First-principles data

Ti4Nb2C3N3 [Pm] by PET-OMAD-S (machine-learned potential) -> G_VRH 163.5 GPa, VRH Young's modulus 405.6 GPa, ν_VRH 0.241
Hf3ZrTi2N6 [C2/m] by SevenNet-0 (machine-learned potential) -> G_VRH 108.4 GPa, VRH Young's modulus 289.1 GPa, ν_VRH 0.334, speed of sound (longitudinal, polycrystalline) 6.606 km s⁻¹, vt (polycrystal) 3.300 km s⁻¹, θD from the mean sound velocity 492.4 K
Li2BaMgAs2O8 [P-3] by MACE-MPA-0 (machine-learned potential) -> G_VRH 48.03 GPa, VRH Young's modulus 120.5 GPa, second-order elastic constant C11 153.4 GPa, second-order elastic constant C12 53.83 GPa, second-order elastic constant C13 45.54 GPa, second-order elastic constant C33 140.5 GPa
Ta2Ga3 [P4/m] by PET-MAD-S 1.6 (machine-learned potential) -> G_VRH 44.23 GPa, VRH Young's modulus 119.7 GPa, second-order elastic constant C11 195.1 GPa, second-order elastic constant C12 105.7 GPa, second-order elastic constant C13 112.3 GPa, second-order elastic constant C33 173.7 GPa
Ca2SiCO6 [R32] by DFT-PBE -> G_VRH 29.93 GPa, VRH Young's modulus 78.38 GPa, maximum phonon frequency at Γ (simulation cell) 1347 cm⁻¹, mixing energy relative to CaCO3 and CaSiO3 in the R-3c structure 26.63 meV atom⁻¹, ν_VRH 0.310, speed of sound (longitudinal, polycrystalline) 6.406 km s⁻¹
LiFe6Si4 [R-3m] by PET-OMat-S (machine-learned potential) -> G_VRH 73.21 GPa, VRH Young's modulus 193.7 GPa, second-order elastic constant C11 309.3 GPa, second-order elastic constant C12 159.7 GPa, second-order elastic constant C13 93.76 GPa, second-order elastic constant C33 331.4 GPa
ordered ZnS0.6Te0.4 [C2] by SevenNet-0 (machine-learned potential) -> G_VRH 17.84 GPa, VRH Young's modulus 48.45 GPa
MnFe3 [Cmmm] by PET-OMat-S (machine-learned potential) -> G_VRH 80.80 GPa, VRH Young's modulus 207.7 GPa